First-principles data

- amorphous Al2O3 on amorphous InGaZnO4, Al atom (bonded to 4 O at 1.69 to 1.82 Å; 2.8 Å from the defect's centre; 4.0 Å into the amorphous Al2O3 from the interface) at an O vacancy with added N (charge +4; spin moment 1 μB; 1.5 Å into the amorphous Al2O3 from the interface) in a stack: PBEsol ΔSCF on HSE06 geometries (remark: atoms' shifts narrowly missed their lab check; one small model of the interface; the mean of any spin-split line; includes a wider rearrangement of the stack; an unsure alignment; atoms move off their sites; the frozen core made Al's shifts 12% off in test molecules) Al 2p core-level shift relative to the same atom in the defect-free structure 0.96 eV
- C (Fd3̄m, No. 227), substitutional molybdenum (Mo(C)), charge 0, spin 1, about Td symmetry, nucleus: C with 4 C at 1.50 to 1.56 Å, 2.59 Å from the atom with the most spin, mean of 12 alike: DD-PBE0 on HSE06 geometries isotropic ¹³C hyperfine coupling constant 21.1 MHz, anisotropic ¹³C HFC A_aniso (A∥ = A_iso + 2A_aniso) 1.64 MHz, site spin magnetisation (Voronoi-cell integration) 0.025 electrons
- hydroxylated α-cristobalite SiO₂(101) (single silanols, 4.9 OH/nm²), Cl atom (in Cl2HOV; bonded to V; one of 2 alike) of the adsorbed product of the step O-VCl3* + H2O + H2O → O-VCl2(OH)* + HCl + H2O (earlier: VCl4 binds at O-H and loses Cl as HCl), areal coverage of 0.61 per square nanometer: r²SCAN ΔSCF on r²SCAN+rVV10 geometries (remark: its lab check passed, but had no case like this; the product may have lower forms) Cl 2p3/2 binding energy (referenced to the vacuum level of the adsorbate-free surface, calibrated to one measured line) 204.48 eV
- Ru(CO)₄ adsorbed on Ru(0001) with an H precoverage of 9.8 nm⁻², supercell area of 1.02 nm²: optB88-vdW//rev-vdW-DF2 (remark: the same calculation in rev-vdW-DF2 missed its lab check on clean surfaces; a ligand is bound by another atom than usual; it may split as it lands; an adsorbed state may be short-lived) ΔΔE_ads vs. clean surface (positive = weaker binding) 0.48 eV
- HfZrO₄ (Pc, No. 7), magnesium atom occupying a hafnium lattice site neighboring a nitrogen atom occupying an oxygen lattice site (Mg(Hf)–N(O)), polar orthorhombic phase, Hf and Zr in alternate (001) planes, charge +2, spin 1/2, on the O site with 2 Hf and 1 Zr at a mean 2.11 Å, about C1 symmetry, nucleus: N with 2 O at 1.34 to 1.36 Å, 1 Mg at 2.30 Å and 1 Hf at 2.31 Å, part of the defect and with the most spin: DD-PBE0 on HSE06 geometries ¹⁴N isotropic hyperfine coupling constant 32.7 MHz, ¹⁴N dipolar HFCC A_dip (A∥ = A_iso + 2A_dip) 36.2 MHz, ¹⁴N nuclear quadrupole coupling constant 4.67 MHz, site spin magnetisation (Voronoi-cell integration) 0.589 electrons
- wurtzite GaN, calcium atom occupying a gallium lattice site neighboring the fluorine interstitial (Ca(Ga)–Fᵢ), global-minimum configuration found for each charge state: DD-r²SCAN (remark: not checked against measurements) relaxation volume for q = -2, EF at the VBM 19.0 Å³, relaxation volume ΔV_rel of the -2 charge state, Fermi energy at the conduction band edge 7.0 Å³, ∂E^f/∂ε_biax, (001) plane, tensile ε > 0, q = -2, EF = VBM -364 meV/%, minimum ∂E_form/∂ε over orientations, uniaxial tension along [100] with lateral relaxation, charge state -2, Fermi level at Ev -132 meV/%, maximum strain derivative of the defect formation energy over orientations, uniaxial tension along [100], charge state -2, Fermi level at the VBM -104 meV/%
- [Te(HO₂)(OH)₃](aq), seesaw, singlet, ligand bound by 1 O, protonated at O; ligand, in any protonation state: peroxide: ωB97M-V/SMD//B3LYP-D4 with no outer waters energy of the highest occupied molecular orbital -9.835 eV, LUMO level (possibly a diffuse orbital) 0.338 eV, implicit-solvent free energy of solvation -116.3 kJ/mol, magnitude of the dipole moment 5.90 D
- a-ZrO₂/a-Al₂O₃ stack, O atom (bonded to 2 Al at 1.80 to 2.07 Å and 1 Zr at 2.07 Å; 3.0 Å from the defect's centre; 0.9 Å into the amorphous Al2O3 from the interface) at interstitial H (charge -1; 3.1 Å into the amorphous Al2O3 from the interface) in a stack: PBEsol ΔSCF on HSE06 geometries (remark: atoms' shifts narrowly missed their lab check; one small model of the interface; includes a wider rearrangement of the stack) O 1s core-level shift relative to the same atom in the defect-free structure -0.15 eV, initial-state contribution to the O 1s core-level shift relative to the same atom without the defect -0.12 eV, final-state contribution to the O 1s core-level shift relative to the same atom without the defect -0.03 eV
- clean monoclinic HfO₂(001) substrate after SiH₃(NiPr₂) adsorption, coverage 0.95 per nm², reacted: split into SiC6H16N (on Hf and O) and H (on Hf), 1 Si-H bond opened: HSE06-D3//r²SCAN+rVV10 (remark: not checked against measurements; the surface is metastable, as it has a lower form; other products may be lower) adsorption energy of the reacted state relative to the gas-phase molecule (negative if exothermic) -2.92 eV
- a-HfO₂/a-In₂O₃ stack, Hf atom (bonded to 5 O at 1.89 to 2.17 Å; 3.2 Å from the defect's centre; 2.2 Å into the amorphous HfO2 from the interface) at an O vacancy with 2 La in place of 2 Hf beside it (charge +2; 1.5 Å into the amorphous HfO2 from the interface) in a stack: r²SCAN ΔSCF on HSE06 geometries (remark: atoms' shifts narrowly missed their lab check; one small model of the interface; includes a wider rearrangement of the stack; the frozen core made Hf's shifts 21% too large in test molecules) Hf 4f core-level shift relative to the same atom in the defect-free structure -0.05 eV
- otherwise H-covered Ge(001) with a (2×1) reconstruction, reaction GeCl4(g) → GeCl3* + Cl* (dissociative adsorption; GeCl3 goes to the Ge atom and Cl to the Sn atom) at the two atoms of one dimer (bare Ge and bare Sn), 2.56 nm² supercell: HSE06-D3(BJ)//r²SCAN+rVV10 (remark: r2SCAN+rVV10 missed its lab check on barriers; the saddle covers only part of the step) activation energy from the adsorbed state 0.59 eV, apparent activation energy (TS relative to the separated reactants) -0.06 eV
- TiSi (Pnma, No. 62), rhenium diffusion by exchange with a vacancy, substituting for Ti, with an Ti vacancy partner, cell setting b < c < a: optB86b-vdW on r²SCAN geometries (remark: the same calculation in r2SCAN missed its lab check) diffusion activation energy at constant vacancy concentration 2.98 eV
- rutile TiO2 (P42/mnm), Y on Ti's site, charge 0, spin 1/2, about C1 symmetry, nucleus: O with 3 Ti at 1.93 to 2.04 Å, 2.73 Å from the atom with the most spin: HSE06 hybrid DFT p-projected spin magnetization within the atom's PAW sphere 0.027 electrons
- Al(CH₃)I₂ on the Al-terminated (110) surface of D0₂₃ ZrAl₃: optB88-vdW//rev-vdW-DF2 (remark: the same calculation in rev-vdW-DF2 missed its lab check; some starts fell apart, so it may be short-lived) energy of adsorption (negative = exothermic) -1.98 eV, formation energy referenced to solid Al and gas-phase CH₄, HI and H₂ -3.49 eV
- Al(acac)(CH₃)₂* → Al(CH₃)₂* + acac* on Pt(111), acac: acetylacetonate: rev-vdW-DF2 (remark: a reactant or product has no intact minimum; further bonds break past the saddle) dTS(Al-O), breaking bond 3.56 Å, abs(ν_imag) at the TS, rigid slab 58 1/cm, Q_ads^TS (Bader, net) 1.17 e, zero-point energy contribution to the forward activation barrier -0.03 eV
- SiH(OH)₂-H + H₂O₂ reaction (Si–H oxidation, aqueous), one-step oxidation pathway at c_etchant = 1 M, model with 3 additional explicit H₂O: LC-ωPBE-D3(BJ)/SMD//B3LYP-D4 (remark: this method missed its lab check; the change with temperature is unreliable) base-10 logarithm of the per-bond Eyring rate in s⁻¹ at 80 °C and an etchant concentration of 1 mol L⁻¹ -7.9